Relaxed structures from a DFT study of interstitial H in amorphous In-Si-Zn oxide (In:Si:Zn = 3:1:2)

They can include metastable forms and reference structures, such as a clean host or a free molecule. Learned potentials proposed many of the starting structures, and made any amorphous part.

A periodic cell (HIn30O85Si10Zn20, charge +1), relaxed in r2SCAN:
146
Lattice="12.1843 0 0 0 12.1843 0 0 0 12.1843" pbc="T T T"
Zn 9.908 10.924 0.251
In 6.561 3.652 0.449
O 10.564 7.022 0.635
Zn 3.511 2.309 0.743
In 3.559 8.145 0.704
Zn 6.534 9.57 0.653
O 5.753 11.357 0.737
In 3.603 11.43 0.805
O 0.655 2.56 0.967
O 1.498 8.283 1.126
O 8.389 9.961 1.108
O 1.472 10.968 1.154
O 7.255 7.535 1.323
O 10.689 0.079 1.489
In 0.554 0.589 1.532
O 5.45 2.149 1.456
O 8.39 1.313 1.567
Zn 9.16 8.105 1.655
O 1.443 5.565 1.847
O 3.657 3.956 1.876
O 2.78 0.914 2.019
O 10.211 4.567 2.039
O 3.957 6.648 2.021
Zn 6.522 0.686 2.166
In 12.148 7.455 2.213
O 3.805 9.725 2.24
In 0.153 3.997 2.326
Si 2.978 5.346 2.302
O 6.945 4.385 2.414
Si 9.66 0.834 2.512
O 10.673 8.983 2.532
Zn 7.083 6.292 2.765
Zn 8.058 10.554 2.9
In 1.796 10.238 3.147
O 10.285 2.142 3.231
Zn 8.4 3.244 3.296
In 5.206 3.242 3.385
Si 10.101 5.457 3.438
O 8.987 6.633 3.493
O 6.439 11.462 3.534
O 11.64 5.934 3.618
O 0.612 12.021 3.673
O 9.142 12.018 3.69
O 6.966 2.061 3.818
O 3.06 5.373 3.926
O 0.696 8.709 3.966
In 4.847 10.254 4.034
In 2.371 1.093 4.126
O 0.756 3.002 4.07
Zn 4.08 7.036 4.061
O 5.964 6.626 4.328
O 8.437 9.445 4.459
In 10.633 9.585 4.464
O 3.141 11.259 4.537
O 9.644 4.365 4.556
O 3.632 2.602 4.706
O 3.542 8.512 5.113
In 7.626 0.659 5.212
In 10.967 2.823 5.185
In 1.999 4.234 5.328
O 5.503 4.204 5.323
O 5.983 9.352 5.52
Si 6.071 5.678 5.646
Zn 8.91 6.874 5.614
In 1.49 8.019 5.724
Zn 0.067 12.012 5.69
O 10.63 7.938 5.757
Si 7.567 9.629 5.818
O 7.616 5.536 6.118
O 10.891 10.768 6.102
O 1.836 0.715 6.199
O 5.757 0.904 6.199
O 8.943 2.109 6.153
O 2.223 6.16 6.191
O 7.619 11.105 6.511
O 11.495 1.405 6.596
O 0.123 3.973 6.575
Zn 2.749 11.231 6.593
In 4.764 2.665 6.727
O 8.072 8.391 6.746
Zn 8.143 3.767 6.804
O 1.472 9.8 6.848
O 5.182 6.361 6.873
In 4.66 8.506 6.974
O 2.86 3.554 7.252
Si 10.902 7.55 7.308
O 10.15 6.133 7.384
In 1.11 2.211 7.55
O 0.318 7.46 7.555
O 4.131 10.555 7.801
In 5.758 11.854 7.843
O 6.443 3.637 7.9
Zn 10.403 10.565 7.946
In 2.842 5.692 8.037
In 10.058 1.691 8.12
O 9.356 3.706 8.417
In 11.355 4.75 8.387
Zn 6 5.453 8.475
O 10.37 8.535 8.534
O 3.232 7.923 8.623
O 5.97 8.856 8.628
O 4.866 1.504 8.69
In 1.355 8.875 8.703
O 8.213 0.933 8.839
In 7.992 8.438 8.814
O 11.281 12.111 8.89
O 8.739 10.473 9.007
O 1.703 0.838 9.098
O 11.883 2.799 9.115
Zn 6.651 2.317 9.264
O 1.167 5.331 9.259
O 4.291 5.152 9.394
O 7.311 6.433 9.45
Zn 8.615 4.974 9.662
Si 8.119 11.753 9.76
Si 0.482 12.123 9.774
Zn 3.373 1.575 9.918
In 4.476 9.276 9.924
O 0.996 10.549 9.881
O 6.479 11.519 9.886
O 10.337 5.852 10.12
O 0.69 7.556 10.594
Si 1.147 5.946 10.778
In 10.652 7.827 10.769
Si 3.887 4.825 10.942
O 8.466 8.266 10.93
O 3.298 3.324 11.099
O 6.931 2.145 11.174
In 12.16 2.713 11.185
O 8.828 12.031 11.184
O 0.262 0.558 11.267
O 2.725 5.971 11.333
Zn 5.839 0.506 11.461
H 8.482 9.088 11.45
O 3.14 9.724 11.456
O 3.883 0.72 11.556
O 10.158 3.006 11.61
O 0.213 4.93 11.635
In 6.827 6.728 11.582
O 11.058 9.687 11.553
O 8.024 4.957 11.7
O 5.401 8.339 11.678
Zn 8.834 1.691 11.831
O 5.248 5.131 11.793
In 0.909 9.641 11.839
In 10.142 5.037 12.145

A periodic cell (HIn30O85Si10Zn20, charge +1), relaxed in HSE06:
146
Lattice="12.1843 0 0 0 12.1843 0 0 0 12.1843" pbc="T T T"
Zn 9.906 10.923 0.255
In 6.549 3.654 0.444
O 10.564 7.018 0.635
In 3.54 8.157 0.75
Zn 6.536 9.561 0.656
O 5.734 11.336 0.719
Zn 3.529 2.308 0.75
In 3.6 11.433 0.804
O 0.625 2.539 0.963
O 1.481 8.283 1.126
O 8.387 9.953 1.119
O 1.475 10.969 1.151
O 7.261 7.521 1.316
O 10.691 0.074 1.511
In 0.554 0.584 1.542
O 5.456 2.154 1.464
O 8.392 1.291 1.561
Zn 9.164 8.1 1.656
O 1.455 5.548 1.839
O 3.679 3.963 1.896
O 2.78 0.91 2.016
O 10.262 4.574 2.035
O 3.947 6.65 2.034
Zn 6.526 0.689 2.175
In 12.14 7.472 2.214
O 3.791 9.735 2.249
In 0.174 3.996 2.305
Si 2.982 5.343 2.311
O 6.954 4.369 2.404
Si 9.652 0.832 2.519
O 10.674 8.977 2.556
Zn 7.096 6.277 2.761
Zn 8.066 10.555 2.918
In 1.793 10.253 3.148
O 10.258 2.143 3.24
Zn 8.406 3.243 3.306
In 5.219 3.237 3.391
Si 10.128 5.466 3.427
O 8.998 6.623 3.479
O 6.423 11.444 3.515
O 11.651 5.97 3.612
O 0.634 12.041 3.658
O 9.125 12.031 3.7
O 6.967 2.057 3.822
O 3.037 5.376 3.934
O 0.715 8.723 3.975
In 4.844 10.254 4.038
In 2.395 1.091 4.121
O 0.742 3.038 4.065
Zn 4.085 7.018 4.082
O 5.969 6.608 4.322
O 9.671 4.378 4.544
O 8.446 9.44 4.472
In 10.633 9.55 4.484
O 3.144 11.261 4.518
O 3.643 2.597 4.697
O 3.549 8.504 5.123
In 7.634 0.679 5.225
In 10.975 2.844 5.176
In 1.988 4.239 5.33
O 5.502 4.208 5.329
O 5.987 9.334 5.497
Si 6.077 5.679 5.648
Zn 8.905 6.877 5.619
In 1.506 8.026 5.727
Zn 0.048 12.035 5.657
O 10.612 7.925 5.78
Si 7.56 9.632 5.816
O 7.62 5.533 6.113
O 10.909 10.756 6.084
O 1.824 0.722 6.178
O 5.79 0.946 6.226
O 8.946 2.124 6.151
O 2.211 6.161 6.202
O 7.594 11.112 6.49
O 11.487 1.421 6.579
O 0.13 3.963 6.585
Zn 2.736 11.232 6.568
In 4.768 2.682 6.732
Zn 8.136 3.766 6.829
O 8.057 8.407 6.762
O 1.482 9.79 6.85
O 5.197 6.381 6.864
In 4.667 8.528 6.974
O 2.854 3.55 7.235
Si 10.903 7.548 7.328
O 10.172 6.128 7.411
In 1.104 2.201 7.538
O 0.319 7.485 7.554
O 4.154 10.559 7.714
In 5.737 11.867 7.837
O 6.437 3.652 7.919
Zn 10.413 10.562 7.934
In 2.814 5.678 8.039
In 10.072 1.709 8.107
O 9.368 3.713 8.424
In 11.357 4.737 8.392
Zn 5.986 5.473 8.477
O 10.369 8.536 8.543
O 3.222 7.93 8.626
O 4.856 1.51 8.684
In 1.354 8.886 8.697
O 5.945 8.856 8.658
O 8.254 0.957 8.841
In 7.973 8.461 8.822
O 11.294 12.109 8.867
O 8.735 10.485 8.983
O 1.701 0.835 9.083
O 11.884 2.79 9.112
Zn 6.646 2.302 9.261
O 1.15 5.331 9.254
O 4.268 5.165 9.386
O 7.302 6.448 9.461
Zn 8.626 5.002 9.659
Si 8.136 11.771 9.739
O 6.498 11.561 9.85
Si 0.483 12.122 9.76
Zn 3.37 1.569 9.923
O 0.995 10.547 9.883
In 4.456 9.157 9.968
O 10.343 5.856 10.139
O 0.681 7.541 10.597
Si 1.134 5.935 10.777
In 10.655 7.824 10.779
Si 3.881 4.823 10.935
O 8.467 8.276 10.924
O 3.314 3.321 11.099
O 0.256 0.559 11.246
O 6.922 2.146 11.18
In 12.127 2.695 11.185
O 8.836 12.023 11.169
O 2.712 5.954 11.322
Zn 5.837 0.489 11.45
H 8.488 9.086 11.455
O 3.136 9.696 11.466
O 3.881 0.713 11.559
O 10.145 3.011 11.613
O 0.209 4.909 11.625
In 6.835 6.718 11.59
O 11.066 9.674 11.569
O 8.022 4.956 11.71
O 5.384 8.302 11.71
Zn 8.82 1.685 11.826
O 5.249 5.126 11.772
In 0.909 9.642 11.84
In 10.139 5.036 12.147

A periodic cell (HIn30O85Si10Zn20, charge -1), relaxed in r2SCAN:
146
Lattice="12.1843 0 0 0 12.1843 0 0 0 12.1843" pbc="T T T"
Zn 9.865 10.844 0.281
In 6.554 3.665 0.443
Zn 6.712 9.621 0.471
O 10.576 6.992 0.663
O 5.818 11.373 0.747
Zn 3.538 2.285 0.756
In 3.672 8.185 0.848
In 3.651 11.406 0.899
O 0.607 2.548 1.006
O 1.484 10.979 1.155
O 7.326 7.467 1.334
O 8.397 10 1.269
O 1.549 8.333 1.379
O 10.657 0.05 1.494
In 0.522 0.561 1.52
O 5.466 2.142 1.485
O 8.391 1.336 1.612
Zn 9.168 8.139 1.634
O 3.647 3.926 1.901
O 1.421 5.527 1.852
O 2.766 0.931 2.006
O 3.967 6.588 2.034
O 10.149 4.555 2.064
Zn 6.516 0.649 2.2
Si 2.957 5.311 2.312
In 12.133 7.4 2.256
O 3.895 9.74 2.335
In 0.109 3.971 2.364
O 6.961 4.354 2.415
Si 9.661 0.81 2.537
O 10.703 8.939 2.545
Zn 7.128 6.265 2.78
Zn 7.98 10.539 3.032
In 1.783 10.126 3.075
O 10.32 2.116 3.242
Zn 8.404 3.189 3.25
In 5.219 3.209 3.413
Si 10.072 5.426 3.478
O 11.63 5.862 3.642
O 8.992 6.617 3.597
O 6.383 11.478 3.649
O 0.535 12.025 3.638
O 9.124 12.027 3.729
O 6.972 2.04 3.855
O 3.02 5.351 3.935
In 2.312 1.101 4.081
O 0.752 2.987 4.102
Zn 4.096 7 4.061
O 0.661 8.703 4.063
O 5.936 6.468 4.296
In 4.808 10.304 4.357
O 2.992 11.258 4.4
O 8.549 9.41 4.507
In 10.7 9.544 4.484
O 9.631 4.321 4.586
O 3.627 2.556 4.718
O 3.527 8.456 5.101
In 10.953 2.81 5.218
In 7.624 0.619 5.255
O 5.498 4.13 5.38
In 2.017 4.199 5.358
O 6.135 9.002 5.367
Zn 0.013 12.067 5.596
Si 6.074 5.61 5.661
Zn 8.969 6.817 5.735
O 10.726 7.925 5.81
In 1.512 8.001 5.784
Si 7.612 9.51 5.829
O 7.617 5.484 6.139
O 10.914 10.785 6.092
O 1.804 0.735 6.171
O 8.966 2.075 6.181
O 2.258 6.127 6.205
O 5.888 0.952 6.357
Zn 2.626 11.202 6.448
O 7.531 10.999 6.478
O 11.504 1.404 6.63
O 0.121 3.973 6.602
O 4.412 10.594 6.693
In 4.754 2.611 6.779
Zn 8.114 3.699 6.826
O 8.186 8.364 6.843
O 5.188 6.317 6.876
In 4.713 8.462 6.941
O 1.48 9.757 6.954
O 2.855 3.524 7.282
Si 10.972 7.575 7.37
O 10.15 6.191 7.458
In 1.119 2.188 7.578
O 0.387 7.371 7.607
O 6.439 3.585 7.946
Zn 10.483 10.569 7.944
In 5.689 11.705 7.876
In 2.824 5.711 8.073
In 10.099 1.713 8.162
O 9.383 3.736 8.404
In 11.366 4.766 8.411
Zn 5.961 5.382 8.496
O 3.268 7.939 8.629
O 10.564 8.615 8.579
O 5.944 9.073 8.552
O 4.841 1.43 8.728
In 1.346 8.829 8.802
O 8.299 0.982 8.906
In 7.922 8.515 8.906
O 11.321 12.105 8.926
O 8.8 10.521 8.959
O 1.714 0.81 9.117
O 11.895 2.801 9.138
Zn 6.645 2.222 9.268
O 1.161 5.323 9.302
H 3.99 10.928 9.304
O 4.254 5.114 9.41
O 7.244 6.421 9.396
Zn 8.619 5.045 9.61
Si 8.195 11.769 9.768
Si 0.509 12.091 9.821
O 6.565 11.561 9.887
Zn 3.375 1.49 9.966
In 4.46 9.353 10.014
O 1.02 10.526 9.964
O 10.35 5.863 10.141
O 0.691 7.538 10.683
Si 1.135 5.929 10.826
In 10.501 7.886 10.81
O 8.415 8.295 10.915
Si 3.885 4.801 10.971
O 3.317 3.29 11.131
O 6.929 2.132 11.197
In 12.156 2.708 11.212
O 8.877 12.015 11.212
O 0.289 0.573 11.294
O 2.709 5.921 11.37
Zn 5.844 0.482 11.453
In 6.943 6.791 11.548
O 3.891 0.68 11.615
O 10.155 2.989 11.635
O 3.092 9.604 11.63
O 11.102 9.669 11.642
O 0.198 4.898 11.662
O 8.028 4.941 11.668
O 5.466 8.392 11.675
O 5.253 5.136 11.791
Zn 8.825 1.673 11.862
In 0.937 9.545 11.928
In 10.124 5.029 12.147

A periodic cell (HIn30O85Si10Zn20, charge -1), relaxed in HSE06:
146
Lattice="12.1843 0 0 0 12.1843 0 0 0 12.1843" pbc="T T T"
Zn 9.858 10.844 0.284
In 6.542 3.673 0.436
Zn 6.699 9.615 0.492
O 10.574 6.989 0.664
O 5.798 11.366 0.741
Zn 3.552 2.287 0.763
In 3.655 8.198 0.866
In 3.641 11.409 0.893
O 0.576 2.53 1.002
O 1.48 10.985 1.156
O 7.32 7.461 1.325
O 8.392 9.993 1.281
O 1.531 8.343 1.38
O 10.66 0.046 1.516
In 0.521 0.561 1.535
O 5.472 2.151 1.487
O 8.386 1.305 1.602
Zn 9.167 8.134 1.635
O 1.44 5.518 1.835
O 3.673 3.939 1.918
O 2.767 0.928 2.009
O 3.957 6.603 2.039
O 10.211 4.557 2.058
Zn 6.514 0.646 2.2
In 12.123 7.419 2.248
In 0.141 3.98 2.344
Si 2.966 5.316 2.317
O 3.876 9.753 2.335
O 6.975 4.339 2.406
Si 9.647 0.804 2.542
O 10.701 8.932 2.571
Zn 7.143 6.251 2.772
In 1.782 10.145 3.078
Zn 7.986 10.534 3.052
O 10.279 2.115 3.254
Zn 8.409 3.188 3.271
In 5.231 3.204 3.411
Si 10.104 5.434 3.463
O 11.648 5.897 3.63
O 9.007 6.604 3.572
O 6.371 11.466 3.643
O 0.565 12.048 3.632
O 9.107 12.033 3.736
O 6.969 2.035 3.854
O 3 5.362 3.937
In 2.338 1.094 4.084
O 0.742 3.019 4.096
Zn 4.106 6.986 4.077
O 0.679 8.727 4.078
O 5.95 6.465 4.292
In 4.811 10.301 4.36
O 3.005 11.255 4.405
O 8.553 9.407 4.526
In 10.701 9.512 4.505
O 9.664 4.337 4.575
O 3.636 2.556 4.705
O 3.548 8.452 5.117
In 10.963 2.825 5.206
In 7.625 0.632 5.256
O 5.502 4.136 5.372
In 2.008 4.208 5.358
O 6.135 9.015 5.375
Zn 0.008 12.075 5.582
Si 6.085 5.612 5.656
Zn 8.971 6.816 5.743
O 10.709 7.907 5.825
In 1.537 8.017 5.787
Si 7.61 9.52 5.839
O 7.625 5.479 6.128
O 10.939 10.765 6.082
O 1.8 0.737 6.162
O 8.964 2.085 6.175
O 2.25 6.131 6.212
O 5.903 0.983 6.366
O 7.525 11.012 6.471
Zn 2.637 11.209 6.456
O 11.496 1.416 6.61
O 0.125 3.962 6.61
O 4.428 10.601 6.716
In 4.756 2.63 6.774
Zn 8.106 3.697 6.845
O 5.204 6.328 6.862
O 8.178 8.375 6.855
In 4.724 8.469 6.95
O 1.509 9.756 6.962
O 2.848 3.518 7.26
Si 10.983 7.572 7.382
O 10.176 6.185 7.481
In 1.112 2.183 7.566
O 0.399 7.4 7.597
Zn 10.486 10.561 7.939
In 5.686 11.738 7.866
O 6.428 3.593 7.952
In 10.103 1.721 8.142
In 2.794 5.714 8.078
O 9.387 3.734 8.41
In 11.361 4.747 8.416
Zn 5.941 5.396 8.494
O 3.26 7.938 8.63
O 10.575 8.612 8.584
O 5.932 9.019 8.578
O 4.83 1.433 8.717
In 1.354 8.838 8.8
O 8.322 0.989 8.901
In 7.91 8.512 8.909
O 8.793 10.518 8.947
O 11.322 12.108 8.905
O 1.708 0.805 9.102
O 11.893 2.791 9.134
Zn 6.638 2.216 9.264
O 1.138 5.327 9.292
H 3.997 10.905 9.338
O 4.227 5.109 9.394
O 7.237 6.41 9.407
Zn 8.627 5.055 9.621
Si 8.201 11.773 9.749
Si 0.502 12.093 9.806
O 6.569 11.586 9.851
Zn 3.368 1.482 9.967
In 4.453 9.324 10.023
O 1.003 10.525 9.959
O 10.354 5.86 10.158
O 0.685 7.528 10.684
Si 1.121 5.92 10.821
In 10.504 7.88 10.815
O 8.424 8.278 10.897
Si 3.876 4.793 10.959
O 3.326 3.283 11.13
O 6.918 2.136 11.198
In 12.12 2.693 11.212
O 8.871 12.005 11.198
O 0.279 0.576 11.273
Zn 5.84 0.471 11.446
O 2.696 5.903 11.352
In 6.946 6.796 11.546
O 3.889 0.674 11.616
O 10.135 2.995 11.632
O 3.079 9.589 11.635
O 0.195 4.88 11.652
O 8.024 4.949 11.689
O 5.453 8.384 11.688
O 11.104 9.649 11.664
O 5.248 5.128 11.767
Zn 8.81 1.665 11.856
In 0.934 9.553 11.929
In 10.12 5.029 12.152

A periodic cell (HIn30O85Si10Zn20, charge +1), relaxed in r2SCAN:
146
Lattice="12.1843 0 0 0 12.1843 0 0 0 12.1843" pbc="T T T"
In 6.547 3.674 0.463
O 10.596 7.032 0.632
Zn 6.513 9.495 0.553
H 8.501 10.834 0.591
O 5.775 11.321 0.718
Zn 3.538 2.278 0.77
In 3.599 8.107 0.75
O 0.738 2.504 0.935
In 3.638 11.412 0.852
O 8.282 10.089 1.179
O 1.492 11.009 1.163
O 7.307 7.604 1.344
O 1.544 8.327 1.253
O 10.786 0.133 1.508
O 8.384 1.169 1.542
O 5.482 2.14 1.479
Zn 9.2 8.194 1.495
In 0.646 0.625 1.757
O 1.48 5.569 1.843
O 3.689 3.933 1.851
O 4.001 6.612 2.048
O 2.867 0.887 2.122
O 10.278 4.597 2.06
Zn 6.519 0.651 2.183
In 12.125 7.463 2.224
In 0.192 4 2.26
Si 3.011 5.317 2.291
O 3.852 9.704 2.271
O 6.976 4.395 2.436
Si 9.667 0.797 2.504
O 10.633 8.973 2.537
Zn 7.165 6.321 2.778
Zn 8.044 10.542 3.037
In 1.831 10.157 3.126
O 10.221 2.142 3.223
Zn 8.412 3.254 3.348
In 5.231 3.24 3.399
Si 10.149 5.469 3.476
O 9.019 6.62 3.56
O 6.409 11.45 3.587
O 11.683 5.958 3.657
O 0.691 11.987 3.749
O 9.179 11.989 3.704
O 6.985 2.041 3.826
O 3.095 5.292 3.91
O 0.737 3.012 4.033
O 0.673 8.701 3.991
Zn 4.097 6.949 4.111
In 4.873 10.167 4.1
In 2.511 0.976 4.244
O 5.996 6.609 4.33
In 10.642 9.561 4.466
O 9.692 4.359 4.582
O 8.432 9.409 4.552
O 3.15 11.148 4.609
O 3.65 2.588 4.741
O 3.562 8.47 5.107
In 7.615 0.649 5.243
In 11.005 2.822 5.154
In 2.013 4.192 5.322
O 5.536 4.184 5.334
Si 6.107 5.664 5.65
O 6.008 9.305 5.624
Zn 8.936 6.888 5.689
In 1.503 7.933 5.704
Zn 0.076 12.004 5.714
O 10.678 7.938 5.791
Si 7.587 9.612 5.929
O 10.85 10.809 6.048
O 7.65 5.52 6.119
O 2.383 6.119 6.145
O 5.733 0.87 6.221
O 8.944 2.085 6.164
O 1.86 0.65 6.287
O 11.529 1.428 6.578
O 0.144 3.989 6.596
O 7.608 11.112 6.569
Zn 2.678 11.105 6.658
In 4.772 2.647 6.754
Zn 8.149 3.753 6.805
O 5.221 6.341 6.873
O 8.162 8.43 6.893
O 1.384 9.684 6.87
In 4.617 8.437 7.003
O 2.852 3.513 7.275
Si 10.992 7.533 7.324
O 10.082 6.223 7.504
O 0.394 7.184 7.471
In 1.117 2.203 7.586
O 4.092 10.505 7.846
O 6.447 3.578 7.898
Zn 10.421 10.527 7.883
In 5.72 11.806 7.867
In 10.074 1.689 8.089
In 2.751 5.668 8.064
O 9.374 3.713 8.4
In 11.347 4.762 8.395
Zn 5.937 5.377 8.479
O 3.126 7.885 8.628
O 10.826 8.642 8.552
O 4.88 1.463 8.729
In 1.149 8.754 8.719
O 5.891 8.819 8.664
O 11.331 12.062 8.792
O 8.294 0.917 8.899
In 7.882 8.418 8.953
O 8.811 10.429 9.014
O 11.856 2.777 9.13
O 1.686 0.882 9.21
Zn 6.684 2.271 9.268
O 1.14 5.267 9.333
O 4.232 5.133 9.393
O 7.248 6.342 9.423
Zn 8.644 5.024 9.622
Si 0.488 12.059 9.726
Si 8.177 11.703 9.764
In 4.354 9.19 9.919
O 1.066 10.522 9.865
O 6.539 11.501 9.887
Zn 3.402 1.601 9.961
O 10.369 5.843 10.15
O 0.668 7.517 10.655
Si 1.122 5.91 10.842
In 10.538 7.895 10.792
O 8.447 8.217 10.932
Si 3.887 4.817 10.957
O 3.318 3.308 11.121
O 0.027 0.423 11.213
O 6.913 2.128 11.188
In 12.134 2.661 11.194
O 8.862 11.98 11.226
Zn 5.833 0.473 11.447
O 2.711 5.943 11.375
O 3.151 9.695 11.523
O 3.876 0.707 11.599
In 6.931 6.752 11.563
O 11.149 9.697 11.618
O 10.158 2.966 11.684
O 0.206 4.878 11.711
O 8.042 4.936 11.734
O 5.373 8.266 11.661
Zn 8.767 1.709 11.847
O 5.262 5.135 11.776
In 0.988 9.595 11.861
Zn 10.629 11.484 11.894
In 10.144 5.034 12.153

A periodic cell (HIn30O85Si10Zn20, charge +1), relaxed in HSE06:
146
Lattice="12.1843 0 0 0 12.1843 0 0 0 12.1843" pbc="T T T"
In 6.534 3.679 0.457
O 10.594 7.03 0.634
Zn 6.511 9.482 0.572
H 8.491 10.837 0.628
O 5.756 11.298 0.706
Zn 3.559 2.277 0.777
In 3.584 8.117 0.798
O 0.701 2.487 0.929
In 3.635 11.41 0.851
O 1.528 8.315 1.242
O 8.274 10.089 1.204
O 1.496 11 1.16
O 7.312 7.597 1.339
O 10.785 0.129 1.518
O 8.392 1.172 1.545
O 5.492 2.144 1.486
Zn 9.204 8.188 1.512
In 0.646 0.614 1.743
O 1.491 5.538 1.829
O 3.714 3.933 1.88
O 2.858 0.881 2.113
O 10.316 4.598 2.051
O 3.99 6.608 2.059
Zn 6.528 0.66 2.199
In 0.205 3.991 2.248
In 12.118 7.476 2.222
Si 3.012 5.308 2.301
O 3.837 9.71 2.283
O 6.979 4.381 2.426
Si 9.667 0.8 2.51
O 10.64 8.969 2.558
Zn 7.17 6.307 2.774
In 1.825 10.177 3.132
Zn 8.044 10.551 3.066
O 10.219 2.141 3.23
Zn 8.419 3.249 3.341
In 5.246 3.236 3.406
Si 10.166 5.474 3.459
O 9.026 6.611 3.54
O 11.687 5.989 3.644
O 6.391 11.441 3.579
O 0.706 12.009 3.731
O 9.165 12.01 3.713
O 6.987 2.041 3.835
O 3.065 5.3 3.918
O 0.728 3.047 4.037
O 0.697 8.711 3.997
Zn 4.1 6.932 4.129
In 4.866 10.17 4.108
In 2.522 0.98 4.233
O 5.999 6.593 4.325
In 10.648 9.53 4.483
O 9.712 4.369 4.566
O 8.447 9.406 4.566
O 3.15 11.157 4.587
O 3.662 2.58 4.731
In 11.013 2.845 5.149
O 3.574 8.467 5.117
In 7.623 0.669 5.258
In 2.009 4.196 5.329
O 5.528 4.192 5.341
O 6.017 9.291 5.601
Si 6.11 5.667 5.653
Zn 8.935 6.884 5.697
In 1.527 7.944 5.707
Zn 0.057 12.029 5.682
O 10.661 7.924 5.806
Si 7.585 9.615 5.927
O 10.873 10.792 6.034
O 7.652 5.516 6.114
O 5.766 0.909 6.249
O 8.944 2.098 6.168
O 2.376 6.118 6.157
O 1.846 0.661 6.264
O 11.518 1.445 6.563
O 0.149 3.981 6.607
Zn 2.669 11.114 6.634
O 7.589 11.117 6.551
In 4.773 2.66 6.758
Zn 8.136 3.75 6.829
O 5.237 6.366 6.867
O 8.146 8.442 6.908
O 1.4 9.678 6.874
In 4.63 8.466 7.005
O 2.845 3.503 7.259
Si 11.002 7.533 7.334
O 10.107 6.22 7.525
O 0.405 7.207 7.459
In 1.111 2.195 7.576
O 4.122 10.508 7.749
O 6.436 3.589 7.915
Zn 10.433 10.526 7.877
In 5.703 11.82 7.862
In 10.083 1.708 8.079
In 2.732 5.662 8.065
O 9.384 3.722 8.404
In 11.348 4.749 8.399
Zn 5.923 5.393 8.482
O 3.122 7.889 8.631
O 10.839 8.643 8.554
O 4.868 1.464 8.725
In 1.151 8.763 8.714
O 5.869 8.824 8.695
O 11.34 12.065 8.774
O 8.327 0.938 8.903
In 7.863 8.442 8.959
O 8.808 10.441 9.001
O 11.858 2.77 9.129
O 1.681 0.877 9.198
Zn 6.671 2.257 9.27
O 1.123 5.271 9.319
O 4.211 5.134 9.383
O 7.237 6.354 9.431
Zn 8.654 5.058 9.613
Si 8.191 11.721 9.75
Si 0.484 12.058 9.717
O 1.062 10.521 9.866
O 6.555 11.539 9.856
Zn 3.394 1.588 9.968
In 4.345 9.067 9.972
O 10.373 5.848 10.165
O 0.667 7.508 10.647
Si 1.112 5.903 10.832
In 10.54 7.891 10.8
Si 3.879 4.81 10.949
O 8.452 8.211 10.914
O 3.326 3.301 11.123
O 0.015 0.423 11.198
O 6.905 2.131 11.196
In 12.102 2.653 11.193
O 8.866 11.975 11.217
Zn 5.833 0.457 11.444
O 2.699 5.926 11.357
O 3.149 9.663 11.531
O 3.877 0.697 11.604
In 6.947 6.749 11.567
O 11.164 9.685 11.617
O 10.143 2.975 11.677
O 0.201 4.866 11.692
O 5.36 8.226 11.698
Zn 8.758 1.704 11.843
O 8.039 4.943 11.75
O 5.258 5.124 11.757
In 0.994 9.588 11.858
Zn 10.625 11.469 11.896
In 10.141 5.035 12.153
